Calculated properties

BiSb₃S₆, two-dimensional (2D) nanosheet; DFT (PBE) (remark: doubtful: the cells may differ in a second way, such as a distortion that only some of them made, so their differences needn't come from the stated change); valence band maximum below the vacuum level: 5.43 eV
LaZn2SnAs (space group P4/nmm); PET-OMat-S (machine-learned potential); bulk modulus: 61 GPa
CoRu₂Ni (space group P3m1); DFT (PBEsol); N(E) within ~0.2 eV of EF: 1.207 states/eV per atom; mean Fermi velocity ⟨vF⟩: 3.054 10⁵ m/s; spin polarization around the Fermi energy: -19.40 %; maximum site-projected spin moment: 1.415 Bohr magnetons
BaSrO₂ (space group R3̄m); PBEsol+D3(BJ); electron effective mass m*: 0.50 m₀